{"compound": "AlFeMn", "space_group": "P4/nmm, tetragonal", "method": "DFT-r2SCAN", "real part ε_1 of the complex permittivity for 633 nm light": -3.7, "ε″(633 nm)": 20}
{"compound": "SrIr2Zn", "space_group": "R-3m", "method": "DFT-r2SCAN", "real part ε_1 of the complex permittivity for 633 nm light": 1.9, "ε″(633 nm)": 9.9}
{"compound": "Y8AsP3Te4", "space_group": "R-3m, rhombohedral", "method": "r²SCAN+rVV10", "real part ε_1 of the complex permittivity for 633 nm light": 5.5, "ε″(633 nm)": 5.5}
{"compound": "Mn2Co2Ni2InAl", "space_group": "P-4m2", "method": "DFT-r2SCAN", "real part ε_1 of the complex permittivity for 633 nm light": 1.8, "ε″(633 nm)": 24}
{"compound": "GaInO2", "space_group": "R-3m, rhombohedral", "method": "DFT-r2SCAN", "real part ε_1 of the complex permittivity for 633 nm light": 10, "ε″(633 nm)": 9.4}
{"compound": "PtMg11Sr", "space_group": "C2/m, monoclinic", "method": "DFT-r2SCAN", "real part ε_1 of the complex permittivity for 633 nm light": -18, "ε″(633 nm)": 14}
{"compound": "ScPd4Ga3", "space_group": "R-3m", "method": "DFT-r2SCAN", "real part ε_1 of the complex permittivity for 633 nm light": -2.5, "ε″(633 nm)": 13}
{"compound": "Ir6RhV", "space_group": "P4/mmm, tetragonal", "method": "DFT-r2SCAN", "real part ε_1 of the complex permittivity for 633 nm light": -16, "ε″(633 nm)": 43}
{"compound": "Pd4AuSe8", "space_group": "F-43m", "method": "DFT-r2SCAN", "real part ε_1 of the complex permittivity for 633 nm light": 3.8, "ε″(633 nm)": 21}
{"compound": "IrCo4Ta", "space_group": "F-43m, cubic", "method": "DFT-r2SCAN", "real part ε_1 of the complex permittivity for 633 nm light": 0.95, "ε″(633 nm)": 21}
{"compound": "Ti6BeSb2", "space_group": "P-62m", "method": "DFT-r2SCAN", "real part ε_1 of the complex permittivity for 633 nm light": 2.2, "ε″(633 nm)": 20}
{"compound": "GaNb2Ta", "space_group": "P4/mmm, tetragonal", "method": "DFT-r2SCAN", "real part ε_1 of the complex permittivity for 633 nm light": -3.2, "ε″(633 nm)": 29}
{"compound": "Au2ZrSc2", "space_group": "P4/mbm, tetragonal", "method": "DFT-r2SCAN", "real part ε_1 of the complex permittivity for 633 nm light": -6.3, "ε″(633 nm)": 17}
{"compound": "zirconium carbosulfide", "space_group": "R3m, rhombohedral", "method": "DFT-r2SCAN", "real part ε_1 of the complex permittivity for 633 nm light": 2.5, "ε″(633 nm)": 13}
{"compound": "SnAuLaCa", "space_group": "F-43m, cubic", "method": "DFT-r2SCAN", "real part ε_1 of the complex permittivity for 633 nm light": 4.2, "ε″(633 nm)": 18}
{"compound": "Pt6IrNi", "space_group": "I4/mmm, tetragonal", "method": "DFT-r2SCAN", "real part ε_1 of the complex permittivity for 633 nm light": -22, "ε″(633 nm)": 27}
{"compound": "CrMnPtGa", "space_group": "F-43m", "method": "DFT-r2SCAN", "real part ε_1 of the complex permittivity for 633 nm light": 7.4, "ε″(633 nm)": 15}
{"compound": "Ga4RhLa", "space_group": "Pmma, orthorhombic", "method": "DFT-r2SCAN", "real part ε_1 of the complex permittivity for 633 nm light": 3.4, "ε″(633 nm)": 35}
{"compound": "IrMg4La", "space_group": "Pmma, orthorhombic", "method": "DFT-r2SCAN", "real part ε_1 of the complex permittivity for 633 nm light": -9.2, "ε″(633 nm)": 14}
{"compound": "Mo3Ho2Si4", "space_group": "P2_1/c, monoclinic", "method": "DFT-r2SCAN", "real part ε_1 of the complex permittivity for 633 nm light": 6.9, "ε″(633 nm)": 19}
{"compound": "Ti2Pd4Pt", "space_group": "C2/m", "method": "DFT-r2SCAN", "real part ε_1 of the complex permittivity for 633 nm light": 11, "ε″(633 nm)": 30}
{"compound": "AlNi5Y12", "space_group": "Immm, orthorhombic", "method": "DFT-r2SCAN", "real part ε_1 of the complex permittivity for 633 nm light": -2.7, "ε″(633 nm)": 17}
{"compound": "Zr3Ga7", "space_group": "C2/m", "method": "DFT-r2SCAN", "real part ε_1 of the complex permittivity for 633 nm light": 5.4, "ε″(633 nm)": 25}
{"compound": "InMg3Se4", "space_group": "P-43m, cubic", "method": "r²SCAN+rVV10", "real part ε_1 of the complex permittivity for 633 nm light": 4.2, "ε″(633 nm)": 1.1}
{"compound": "Pd5SiSb", "space_group": "P4/mmm", "method": "DFT-r2SCAN", "real part ε_1 of the complex permittivity for 633 nm light": -5.9, "ε″(633 nm)": 18}
{"compound": "Hf4C2BiS", "space_group": "P-6m2", "method": "DFT-r2SCAN", "real part ε_1 of the complex permittivity for 633 nm light": -3.7, "ε″(633 nm)": 17}
{"compound": "GaAuCaSr", "space_group": "Amm2, orthorhombic", "method": "DFT-r2SCAN", "real part ε_1 of the complex permittivity for 633 nm light": -7.8, "ε″(633 nm)": 10}
{"compound": "BaZn2In2", "space_group": "I4/mmm", "method": "DFT-r2SCAN", "real part ε_1 of the complex permittivity for 633 nm light": -6.0, "ε″(633 nm)": 17}
{"compound": "Nb5W3", "space_group": "P4/mmm", "method": "DFT-r2SCAN", "real part ε_1 of the complex permittivity for 633 nm light": -2.2, "ε″(633 nm)": 25}
{"compound": "Ga2AuRhCa", "space_group": "P4/nmm, tetragonal", "method": "DFT-r2SCAN", "real part ε_1 of the complex permittivity for 633 nm light": -9.7, "ε″(633 nm)": 15}
{"compound": "Zn2AuAg", "space_group": "P4/mmm, tetragonal", "method": "DFT-r2SCAN", "real part ε_1 of the complex permittivity for 633 nm light": -14, "ε″(633 nm)": 13}
{"compound": "GaZr3CN", "space_group": "P-3m1, trigonal", "method": "DFT-r2SCAN", "real part ε_1 of the complex permittivity for 633 nm light": 1.1, "ε″(633 nm)": 20}